Calculated properties

(101) surface of α-cristobalite SiO2 with 4.9 Q³ silanols per nm², reaction O-Si(OMe)3* + H2O → O-Si(OH)(OMe)2* + MeOH (co-reactant's ligand exchange; following O-H* + Si(OMe)4 → O-Si(OMe)3* + MeOH; the grafted Si is bonded to one O of the surface), 1.63 nm² surface cell by r²SCAN+rVV10 (remark: not checked against measurements) => ΔE_ads of the pre-reaction complex (negative when bound) -0.76 eV, ΔE_rxn (separated reactants → separated products) 0.17 eV, reaction energy from separated reactants to separated products at the most favorable site found 0.00 eV, reaction energy from isolated reactants to adsorbed products (before desorption) -0.52 eV, energy required to desorb the gaseous product 0.69 eV
Si2Cl6* → 2 SiCl3* at the Si-terminated Mo3Si(110) surface covered beforehand by 3.0 PF3 per square nanometre, 1.35 nm² surface supercell by harmonic transition-state theory on RPBE//rev-vdW-DF2 (remark: the layer rearranges into a higher form than its reference, and a lower one may exist; only an estimate, as no saddle converged; may be too fast, as any rise to the separated fragments isn't counted; the reactant is unbound in this method, so this means little) => log10 of the rate constant of the forward reaction in s⁻¹ at 200 °C -11.6, log10 of the rate constant of the forward reaction in s⁻¹ at 300 °C -7.4, log10 of the rate constant of the forward reaction in s⁻¹ at 400 °C -4.4
an O vacancy with added S near the interface of amorphous HfO2 on amorphous Al2O3, 0.1 Å into the amorphous Al2O3 from interface 1 by DFT-HSE06 (remark: one site in one model; its depth differs with its charge) => total spin magnetisation in charge state +2 0.00 μB, nearest-neighbor distance of the S atom, to O, charge state +2 1.725 Å, q_IAO(S), charge state +2 0.06 e
HfZrO4 (space group Pc), substitutional scandium on the hafnium site next to an oxygen-site vacancy, polar orthorhombic phase, Hf and Zr in alternate (001) planes, charge +2, spin 1/2, on the O site with 2 Hf and 1 Zr at a mean 2.11 Å, about C1 symmetry, nucleus: Sc with 6 O at 2.05 to 2.24 Å, part of the defect, 2.24 Å from the atom with the most spin by DFT-HSE06 (remark: not checked against measurements; the sign means little, as η is near 1) => ⁴⁵Sc quadrupolar coupling constant C_Q -31.9 MHz, EFG asymmetry parameter η 0.92
aqueous [Cr(C2H3O2)(OH)(H2O)4]⁺, octahedral, quartet, ligand bound by 1 carboxyl O; ligand, in any protonation state: acetate by ωB97M-V/SMD//B3LYP-D4 with no outer waters => highest occupied orbital eigenvalue ε_H -10.100 eV, LUMO level (possibly a diffuse orbital) 0.480 eV, Gibbs energy of solvation in a continuum solvent -338.0 kJ mol⁻¹, electric dipole moment μ (centre-of-mass origin) 10.02 D
Al3Sc (space group Pm-3m), L12 structure, in tension along [210], other stresses relaxed by DFT-r2SCAN (remark: this method missed its lab check) => ideal strength in tension (first peak of the true stress vs. strain curve) 12.3 GPa, σ_ideal/E 0.063
the aqueous cleavage of the Si-H bond of SiH(SiH3)(OH)-H (a cluster model of silicon) by F⁻, 3 further explicit waters, etchant at 1 mol/L, associative path by B3LYP-D4/C-PCM (remark: this method missed its lab check) => Gibbs free energy increase at 25 °C between the two points that define the ωB97M-V barrier 94.6 kJ mol⁻¹
wurtzite GaN (space group P63mc), B on Ga's site next to interstitial N, charge +3, Cs symmetry by DFT-r2SCAN => average N–N bond length over 2 bonds to the defect N 1.321 Å, mean B–N distance (defect B to 3 N neighbours) 1.461 Å, net μ_spin 0 μB
HfO2 (space group Pca2_1), substitutional titanium on the hafnium site next to hydrogen in an interstitial position, charge -3, spin 1, about C1 symmetry, nucleus: Hf with 7 O at 2.04 to 2.28 Å, 3.51 Å from the atom with the most spin by DFT-HSE06 (remark: hardly checked against measurements for such a metal; the electron may be partly the host's own; the isotropic part lacks core polarization) => ¹⁷⁷Hf Fermi contact hyperfine interaction 2.29 MHz, ¹⁷⁷Hf dipolar HFC A_dip (A∥ = A_iso + 2A_dip) 0.13 MHz
wurtzite Al0.67Sc0.33N with Y on 16.7% of the cation sites, (0001) film at +2% biaxial strain, one quasi-random Al24Sc16Y8N48 cell, uniform polarization reversal through the layered hexagonal structure by DFT (LDA) (remark: the same calculation in r2SCAN+rVV10 missed its lab check; real films switch at far lower fields) => ideal coercive field from the steepest point of the switching energy profile, forward 8.3 MV/cm, homogeneous-switching coercive field from the path's steepest slope, backward 8.2 MV/cm
trivalent Si center back-bonded to two Si atoms and one O atom near the Si(001)/Al2O3 interface, 0.6 Å into the Si from interface 2, the lower (001) face of Si against Al2O3, total charge 0, reaction: Si-H + HF → Si-F + H2 by DFT-HSE06 (remark: one path at one site in one model; not checked against measurements) => ΔE‡ (forward) 0.49 eV, activation energy for the reverse reaction, E_a,r 1.53 eV, reaction energy, ΔE -1.04 eV
N-site-doped GaN (P63mc, [F]/([F]+[N]) = 6.25%, N_F = 2.7×10²¹ cm⁻³), periodic array of neutral dopants, undoped r2SCAN lattice, site symmetry m, no SOC by HSE06 on r²SCAN geometries (remark: not checked against measurements; another form is close in energy, and other methods may prefer it) => VBM shift upon doping, with host-core alignment -0.146 eV, retained spectral weight at the valence band maximum (VBM) 83 %, percentage contribution of fluorine to the valence band maximum (VBM) 0.4 %